Task: estimate the r2SCAN+rVV10 result for trigonal MoSiGe [P3₂12].
Answer: energy of formation -0.23 eV/atom

Task: estimate the RPA@r2SCAN result for ScAgTe2 [P-3m1].
Answer: energy of formation -0.91 eV/atom

Task: estimate the r2SCAN result for rhombohedral Pb₇S₃Se₄ [R3m].
Answer: energy of formation -0.68 eV/atom

Q: What does r2SCAN give for CaCu2As2 [P-3m1]?
A: The energy of formation is -0.51 eV/atom.

Task: estimate the PET-OMat-S (machine-learned potential) result for cubic LiTaRuPb [F4̄3m].
Answer: energy of formation -0.03 eV/atom

Task: estimate the MACE-MPA-0 (machine-learned potential) result for rhombohedral AlB₃N₃As [R3m].
Answer: energy of formation -0.45 eV/atom

Q: What does PET-OMat-S (machine-learned potential) give for orthorhombic Y₂HfN [Immm]?
A: The energy of formation is -0.84 eV/atom.

Q: What does r2SCAN give for tetragonal ZrHfPt [P4/nmm]?
A: The energy of formation is -0.79 eV/atom.

Q: What does PBEsol give for Mo3Cu [Pm-3n]?
A: The energy of formation is 0.13 eV/atom.

Task: estimate the r2SCAN result for tetragonal CsClF [I4/mmm].
Answer: energy of formation -2.01 eV/atom

Task: estimate the rVV10 result for orthorhombic Te₃SeO₈ [Ama2].
Answer: energy of formation -0.99 eV/atom

Q: What does vdW-DF give for orthorhombic SrYAuS₃ [Cmcm] (remark: doubtful: it includes the strain energy of another functional's geometry)?
A: The energy of formation is -1.77 eV/atom.

Q: What does HSE06 give for hexagonal VWS₂Te₂ [P6̄m2] (remark: doubtful: it includes the strain energy of another functional's geometry)?
A: The energy of formation is -0.53 eV/atom.

Task: estimate the HSE06 result for tetragonal YAuInGa₄ [P4/mmm] (remark: doubtful: it includes the strain energy of another functional's geometry).
Answer: energy of formation -0.38 eV/atom

Task: estimate the HSE06 result for tetragonal NbRuRhAl [P4mm] (remark: doubtful: it includes the strain energy of another functional's geometry).
Answer: energy of formation -0.81 eV/atom

Task: estimate the vdW-DF-cx result for trigonal WVSi₂C₄ [P3m1] (remark: doubtful: it includes the strain energy of another functional's geometry).
Answer: energy of formation 0.11 eV/atom